DFT results

According to DFT-HSE06, Cd2 Mg1 Se3 (Imm2) has a calculated smallest direct gap of 2.17 eV.